Crystal, Case, Method, Remark, Result
isolated neutral Br–Au atom pair, "lowest electronic state found, spin-unrestricted", scalar-relativistic LDA, unlike r2SCAN's, net number of unpaired spins (0.35 Å apart) 2
isolated neutral Cl–La atom pair, "lowest electronic state found, spin-unrestricted", scalar-relativistic LDA, unlike r2SCAN's, net number of unpaired spins (1 Å apart) 0.00; net number of unpaired spins (1.2 Å apart) 2; net number of unpaired spins (1.3 Å apart) 2; net number of unpaired spins (1.6 Å apart) 0.00; net number of unpaired spins (2 Å apart) 0.00; net number of unpaired spins (2.2 Å apart) 0.00